compound & space group & functional & remark & result \\
\hline
intermetallic TiTa$_{2}$W$_{5}$ & I4/mmm, #139 & EAM (force field) & - & elastic constant C$_{44}$ 130.5 GPa; Poisson's ratio (Hill) 0.297; speed of sound (longitudinal, polycrystalline) 4.859 km s⁻¹; transverse wave speed c$_{T}$ in a polycrystalline solid 2.610 km s⁻¹; Debye characteristic temperature from elastic data 341.0 K \\
intermetallic PtPdSn$_{4}$ & P4/mmm, #123 & PET-OMAD-S (machine-learned potential) & - & elastic constant C$_{44}$ 8.62 GPa; Poisson's ratio (Hill) 0.433; speed of sound (longitudinal, polycrystalline) 3.364 km s⁻¹; transverse wave speed c$_{T}$ in a polycrystalline solid 1.157 km s⁻¹; Debye characteristic temperature from elastic data 139.1 K \\
ordered InP$_{0.25}$As$_{0.5}$Sb$_{0.25}$ & R3m, #160 & MACE-MPA-0 (machine-learned potential) & - & elastic constant C$_{44}$ 16.31 GPa; Poisson's ratio (Hill) 0.329; empirically estimated Vickers hardness 2.911 GPa; speed of sound (longitudinal, polycrystalline) 3.819 km s⁻¹; transverse wave speed c$_{T}$ in a polycrystalline solid 1.926 km s⁻¹; Debye characteristic temperature from elastic data 205.9 K \\
intermetallic MgSc$_{2}$Au & Fm$\bar{3}$m, #225 & DFT (PBEsol) & - & elastic constant C$_{44}$ 52.36 GPa; intraband plasma frequency ω$_{p}$ (isotropic average) 3.717 eV; directionally averaged resistivity–mean free path product 12.78 10⁻¹⁶ Ω m²; Poisson's ratio (Hill) 0.322; speed of sound (longitudinal, polycrystalline) 4.433 km s⁻¹; transverse wave speed c$_{T}$ in a polycrystalline solid 2.272 km s⁻¹ \\
intermetallic V$_{2}$Pb & I4/mmm, #139 & PET-OMat-S (machine-learned potential) & - & elastic constant C$_{44}$ 68.23 GPa; Poisson's ratio (Hill) 0.275; speed of sound (longitudinal, polycrystalline) 4.366 km s⁻¹; transverse wave speed c$_{T}$ in a polycrystalline solid 2.432 km s⁻¹; Debye characteristic temperature from elastic data 313.4 K \\
Bi$_{3}$BrO$_{4}$ & P4/mmm, #123 & SevenNet-0 (machine-learned potential) & - & elastic constant C$_{44}$ 8.21 GPa; Poisson's ratio (Hill) 0.328; speed of sound (longitudinal, polycrystalline) 3.047 km s⁻¹; transverse wave speed c$_{T}$ in a polycrystalline solid 1.541 km s⁻¹; Debye characteristic temperature from elastic data 193.4 K \\
YZnCuSi$_{2}$ (yttrium zinc copper silicide) & I$\bar{4}$m2, #119 & PET-OMAD-S (machine-learned potential) & - & elastic constant C$_{44}$ 50.40 GPa; Poisson's ratio (Hill) 0.287; speed of sound (longitudinal, polycrystalline) 5.487 km s⁻¹; transverse wave speed c$_{T}$ in a polycrystalline solid 2.999 km s⁻¹; Debye characteristic temperature from elastic data 395.6 K \\
NaMnSe$_{2}$ (sodium manganese selenide) & I$\bar{4}$m2, #119 & HSE06 hybrid DFT & - & elastic constant C$_{44}$ -1.22 GPa; largest on-site spin moment 4.364 μB \\
NbRu3Si2 & P4/mmm & PET-OMat-S (machine-learned potential) & - & elastic constant C$_{44}$ 79.41 GPa; Poisson's ratio (Hill) 0.338; speed of sound (longitudinal, polycrystalline) 6.188 km s⁻¹; transverse wave speed c$_{T}$ in a polycrystalline solid 3.065 km s⁻¹; Debye characteristic temperature from elastic data 427.8 K \\
AsMn$_{3}$Te$_{4}$ & I$\bar{4}$2m, #121 & PET-OMat-S (machine-learned potential) & not the ground state & elastic constant C$_{44}$ 9.94 GPa; Poisson's ratio (Hill) 0.364; speed of sound (longitudinal, polycrystalline) 3.122 km s⁻¹; transverse wave speed c$_{T}$ in a polycrystalline solid 1.444 km s⁻¹; Debye characteristic temperature from elastic data 152.4 K \\
intermetallic MnCuAl & P4/nmm, #129 & SevenNet-0 (machine-learned potential) & - & elastic constant C$_{44}$ 96.34 GPa; Poisson's ratio (Hill) 0.333; speed of sound (longitudinal, polycrystalline) 6.353 km s⁻¹; transverse wave speed c$_{T}$ in a polycrystalline solid 3.181 km s⁻¹; Debye characteristic temperature from elastic data 465.0 K \\
YCu2Ga3 & P6/mmm & PET-MAD-S 1.6 (machine-learned potential) & - & elastic constant C$_{44}$ 48.80 GPa; Poisson's ratio (Hill) 0.258; speed of sound (longitudinal, polycrystalline) 4.537 km s⁻¹; transverse wave speed c$_{T}$ in a polycrystalline solid 2.590 km s⁻¹; Debye characteristic temperature from elastic data 339.1 K \\